Simulation summary

Crystal	Symmetry	Case	Theory	Remark	Result
FeCo$_{4}$Sn$_{5}$	P4/mmm	-	GGA-PBEsol	-	volume 15.0 Å³/atom
PbZnTe$_{2}$	R3m	under biaxial strain of -2% in the (0001) plane	rVV10	without LO-TO splitting	highest zone-center phonon 198 cm-1
Ni$_{3}$In$_{2}$Te$_{2}$	C2/m	under biaxial strain of +1% in the (100) plane	PBEsol+DMFT	-	largest lasting moment of a d shell in the paramagnet 0.071 μB; largest instantaneous moment of a d shell 0.965 μB; mass enhancement of the quasiparticles 1.230
La$_{2}$ScGaO$_{6}$	C2/m	-	HSE	-	calculated smallest direct gap 5.759 eV; hole mass (harmonic mean over directions) 1.202 m_e
Cd$_{3}$SSe$_{2}$	P3m1	-	GGA-PBEsol	-	calculated smallest direct gap 0.497 eV
In$_{3}$Ga$_{3}$PAs$_{5}$	R3	-0.5% uniaxial deformation along [0001]	HSE	-	calculated band gap 0.53 eV
Rb$_{3}$TaSeTe$_{3}$	Cmc2$_{1}$	Cm-ordered, unlike-pair fraction 40%	GGA-PBEsol	-	hole mass (harmonic mean over directions) 0.863 m_e
Ga$_{4}$AlP$_{2}$As$_{3}$	Imm2	under biaxial strain of -1.2% in the (010) plane	PET-MAD-S 1.6 (machine-learned potential)	-	volume 21.4 Å³/atom